## SrRh6SbAs3 in P-6m2, No. 187
r2SCAN results
unit cell dimension a: 7.360 Å
lattice constant c: 3.882 Å

## half-Heusler TiRhSb in F-43m, No. 216
r2SCAN results
unit cell dimension a: 6.105 Å
density ρ: 7.957 g cm⁻³
average nearest-neighbor distance: 2.643 Å
shortest interatomic distance: 2.643 Å
lab value: a = 6.088 Å (MgAgAs type)

## Sc4Cu4Hf4AsS15 in Pm, No. 6
r2SCAN results
unit cell dimension a: 7.344 Å
cell parameter along the b axis: 7.355 Å
lattice constant c: 10.47 Å

## Nb5Ga4 in P63/mcm, No. 193, In-on-Ga substitution (9-fold site), 1 in 16
r2SCAN results
unit cell dimension a: 7.989 Å
lattice constant c: 5.453 Å
mean dopant-site bond length (CN = 9): 2.883 Å
atomic volume change ΔΩ/Ω0: 1.096 %

## ZrTaAlC in P63mc, O substituting for C, 25% O
r2SCAN results
unit cell dimension a: 3.135 Å
lattice constant c: 14.51 Å
mean dopant-site bond length (CN = 6): 2.317 Å
atomic volume change ΔΩ/Ω0: -1.293 %

## V4PS8 in F-43m, No. 216
PBEsol results
unit cell dimension a: 9.439 Å

## CuCoNiS4 in Imma
r2SCAN results
unit cell dimension a: 6.675 Å
cell parameter along the b axis: 6.745 Å
lattice constant c: 9.459 Å

## KNi2Sb2P2 in Immm, No. 71
r2SCAN results
unit cell dimension a: 6.297 Å
cell parameter along the b axis: 6.876 Å
lattice constant c: 7.218 Å

## ordered PbS0.5Se0.5 in Cm, No. 8
r2SCAN results
unit cell dimension a: 14.27 Å
cell parameter along the b axis: 4.294 Å
lattice constant c: 12.19 Å
conventional unit cell angle β: 115.4 deg

## CrCuAl2 in P4/mmm, No. 123, Fe-on-Cr substitution, 1 in 8
PBEsol results
unit cell dimension a: 3.918 Å
lattice constant c: 3.329 Å
mean dopant-site bond length (CN = 12): 2.626 Å
atomic volume change ΔΩ/Ω0: -0.264 %

## chalcopyrite CuInS2 in I-42d, No. 122, Ag-on-In substitution, 1 in 8
r2SCAN results
unit cell dimension a: 5.506 Å
lattice constant c: 11.12 Å
mean dopant-site bond length (CN = 4): 2.498 Å
atomic volume change ΔΩ/Ω0: -0.665 %

## Hf4IrAs in P4/mcc, P substituting for As, 1 in 4
r2SCAN results
unit cell dimension a: 6.458 Å
lattice constant c: 5.554 Å
mean dopant-site bond length (CN = 10): 2.789 Å
atomic volume change ΔΩ/Ω0: -0.899 %

## InBi in P4/nmm, No. 129, Mg-on-In substitution, 1 in 16
PBEsol results
unit cell dimension a: 4.862 Å
lattice constant c: 4.935 Å
mean dopant-site bond length (CN = 12): 3.438 Å
atomic volume change ΔΩ/Ω0: -0.339 %

## CuAu-ordered GaP0.5As0.5, Si-on-Ga substitution, under +1% of biaxial strain in the (001) plane, 25% Si
PBEsol results
unit cell dimension a: 3.962 Å
lattice constant c: 5.323 Å
mean dopant-site bond length (CN = 4): 2.319 Å
atomic volume change ΔΩ/Ω0: -3.139 %

## Cd3Hg3SeTe5 in P3m1, No. 156, Zn-on-Hg substitution (next to 1 Se and 3 Te), 16.7% Zn
r2SCAN results
unit cell dimension a: 4.568 Å
lattice constant c: 22.49 Å
mean dopant-site bond length (CN = 4): 2.679 Å
atomic volume change ΔΩ/Ω0: -1.756 %

## MgMnRh2 in P4/mmm, No. 123
PBEsol results
unit cell dimension a: 4.280 Å
lattice constant c: 2.993 Å

## MgBi2F12 in P-1, No. 2, O-on-F substitution (site 4 of 6), 1 in 24
r2SCAN+D3(BJ) results
unit cell dimension a: 5.055 Å
cell parameter along the b axis: 5.452 Å
lattice constant c: 8.650 Å
mean dopant-site bond length (CN = 2): 2.109 Å
atomic volume change ΔΩ/Ω0: 0.407 %

## Cs2PbTe2 in C2/c, Ag substituting for Pb, 1 in 6
r2SCAN results
unit cell dimension a: 11.26 Å
cell parameter along the b axis: 15.72 Å
lattice constant c: 7.755 Å
mean dopant-site bond length (CN = 4): 2.954 Å
atomic volume change ΔΩ/Ω0: -2.741 %

## Cd2Hg3Te5 in Imm2
HSE06 results
unit cell dimension a: 4.649 Å
cell parameter along the b axis: 23.21 Å
lattice constant c: 6.551 Å
density ρ: 6.880 g cm⁻³
average nearest-neighbor distance: 2.841 Å
shortest interatomic distance: 2.839 Å

## δ-Sb2Te, Se-on-Te substitution (6-fold site), 1 in 12
r2SCAN+D3(BJ) results
unit cell dimension a: 4.292 Å
lattice constant c: 17.79 Å
mean dopant-site bond length (CN = 6): 3.074 Å
atomic volume change ΔΩ/Ω0: -0.562 %

## Mg9InSn2 in P4/mmm, No. 123, Zn-on-In substitution, 1 in 4
r2SCAN results
unit cell dimension a: 4.442 Å
lattice constant c: 13.37 Å
mean dopant-site bond length (CN = 12): 3.087 Å
atomic volume change ΔΩ/Ω0: -0.837 %

## Zr6CuBi2 in P31m, No. 157, Sb-on-Bi substitution, 1 in 6
r2SCAN results
unit cell dimension a: 7.806 Å
lattice constant c: 3.803 Å
mean dopant-site bond length (CN = 9): 3.021 Å
atomic volume change ΔΩ/Ω0: -0.621 %

## A15 Zr3Au in Pm-3n
r2SCAN results
unit cell dimension a: 5.508 Å
lab value: a = 5.482 Å (A15)

## BaAl2O4 in P6322, No. 182, P-on-O substitution (5-fold site), 1 in 24
r2SCAN results
unit cell dimension a: 5.262 Å
lattice constant c: 9.184 Å
mean dopant-site bond length (CN = 2): 2.300 Å
atomic volume change ΔΩ/Ω0: 5.586 %